Simulation summary

With DFT-PBEsol, we obtain for the band of the symmetric C-H stretch of CH3 bonded to Si (3 modes per cell) at the reacting site after the step Ge-H* + SiMe3(NMe2) → Ge-SiMe3* + HNMe2 on Ge(100)-(2×1), with one H on each dimer atom (1.3 nm² cell) (remark: not checked against measurements; the product may have lower forms) an out-of-plane IR intensity per cell of 5.5 km/mol.

With r²SCAN+rVV10, we obtain for the band of the umbrella of SiH3 bonded to O (one mode per cell) at the reacting site before the step O-SiH3* + H2O → O-SiH2(OH)* + H2 (earlier: SiH3(NiPr2) binds at O-H and loses NiPr2 as HNiPr2) on α-cristobalite SiO2(101) with 4.9 single silanols per nm² (1.6 nm² cell) (remark: not checked against measurements) an out-of-plane IR intensity per cell of 190 km/mol.

With r²SCAN+rVV10, we obtain for the band of the in-plane vibration of H bonded to three Mo (mixed with the up-and-down vibration of H bonded to three Mo; 2 modes per cell) at the reacting site after the step EtSH → SEt* + H* (EtSH dissociates at a bond to H) on clean Mo(110) (simulation cell of 1.1 nm²) (remark: not checked against measurements; the product may have lower forms) an out-of-plane IR intensity per cell of 0.2 km/mol.

With DFT-PBEsol, we obtain for the band of the Ge-H stretch of GeH bonded to Ge and two Si (2 modes per cell) at the reacting site before the step BH3(g) + H* → BH2* + H2(g) (at a surface Ge atom next to Ge) on H-passivated Si(001)-2×1 (simulation cell of 2.4 nm²) (remark: not checked against measurements; rough, from few k-points) an in-plane IR intensity per cell (x + y) of 76 km/mol.

Calculations on the band of the symmetric Si-C stretch of CH3 bonded to Si (mixed with the Si-N stretch of N bonded to two C and Si; one mode per cell) at the reacting site after the step N-H* + SiMe2(NMe2)2 → N-SiMe2(NMe2)* + HNMe2 on NH2/NH-terminated β-Si3N4(0001) (6.0 NH2 nm⁻², 6.0 NH nm⁻²) (simulation cell of 1.5 nm²) with r²SCAN+rVV10 (remark: not checked against measurements; the product may have lower forms) yield an out-of-plane IR intensity per cell of 1.9 km/mol.

Calculations on the band of the bend of NH bonded to Al and Hf (mixed with the symmetric N-C stretch of CH3 bonded to N; the higher in wavenumber of 2 such; one mode per cell) at the reacting site after the step N-H* + Hf(NMe2)4 → N-Hf(NMe2)3* + HNMe2 on AlN(10-10), with one NH2 on each top Al and one H on each top N (0.9 nm² cell) with rev-vdW-DF2 (remark: not checked against measurements; the product may have lower forms) yield an out-of-plane IR intensity per cell of 19 km/mol.

With DFT-PBEsol, we obtain for the band of the O-H stretch of hydrogen-bonded OH bonded to two Al (the 3rd highest in wavenumber of 3 such; one mode per cell) at the reacting site after the step O-H* + SiMe3Cl → O-SiMe3* + HCl on hydroxylated (0001) surface of α-Al2O3 at a bridging OH coverage of 15.3 nm⁻² (simulation cell of 1.4 nm²) (remark: not checked against measurements; the product may have lower forms; rough, from few k-points) an in-plane IR intensity per cell (x + y) of 420 km/mol.

With DFT-PBEsol, we obtain for the band of the O-H stretch of OH bonded to two Hf (the lower in wavenumber of 2 such; one mode per cell) at the reacting site after the step O-HfCl3* + H2O → O-HfCl2(OH)* + HCl (earlier: HfCl4 binds at O-H and loses Cl as HCl) on hydroxylated m-HfO2(-111) with 2.3 terminal and 2.3 bridging OH groups per nm² (simulation cell of 1.3 nm²) (remark: not checked against measurements; the product may have lower forms; rough, from few k-points) an in-plane IR intensity per cell (x + y) of 140 km/mol.